| formula | symmetry | system | method | remark | result |
|---|---|---|---|---|---|
| (010)-oriented MgPtPd₄ surface | Cmmm | 5.8 Å thin film | HISS | doubtful: it includes the strain energy of another functional's geometry | γ_surf 1.48 J/m² |
| Ac₂ZnMnO₆ | C2/m | neutral fluorine interstitial (Fᵢ), 30 atoms/cell | r²SCAN | - | net magnetic moment of the simulation cell (spin only) 8 μB; maximum local spin moment 2.604 μB |